Computed values

Q: What does DFT (PBEsol) give for orthorhombic NaSe (sodium diselenide) (Cmce) (remark: doubtful)?
A: The mean electronic relative permittivity is 7.145 and the long-wavelength refractive index (mean over directions) is 2.673.

Task: estimate the DFT-LDA result for cubic RuAl$_{2}$ intermetallic (Fm$\bar{3}$m).
Answer: density of states within about 0.2 eV of the Fermi level 0.405 states/eV per atom and mean Fermi velocity 7.698 10⁵ m/s

Task: estimate the DFT (PBEsol) result for CsNaS (P-6m2).
Answer: elastic constant C13 7.36 GPa, elastic constant C33 31.31 GPa, elastic constant C44 7.86 GPa, Poisson's ratio (Hill average) 0.290, longitudinal speed of sound in a polycrystal 3.222 km/s and transverse speed of sound in a polycrystal 1.752 km/s

Task: estimate the rev-vdW-DF2 result for tetragonal ordered LaCr$_{2}$Si$_{0.5}$Ge$_{1.5}$C (I4mm) (remark: doubtful: it includes the strain energy of another functional's geometry).
Answer: formation energy -0.40 eV/atom

Q: What does r2SCAN+D3(BJ)-ATM give for orthorhombic CaMgO$_{2}$ (calcium magnesium oxide) (Pmmn)?
A: The mean electronic relative permittivity is 3.370 and the long-wavelength refractive index (mean over directions) is 1.836.

Q: What does r2SCAN+D4 give for trigonal LuBaO$_{6}$Br (P312) (on the lattice of BaLuO6I)?
A: The lowest optical phonon at the zone centre (negative if imaginary) is 70.52 cm⁻¹, the mean electronic relative permittivity is 3.563 and the long-wavelength refractive index (mean over directions) is 1.888.

Task: estimate the DFT (PBEsol) result for hexagonal ZrHfCS (P6$_{3}$mc).
Answer: bulk modulus 186 GPa

Task: estimate the vdW-DF2 result for tetragonal Hf$_{3}$RuZn$_{2}$ intermetallic (P4/mmm).
Answer: volume 18.5 Å³/atom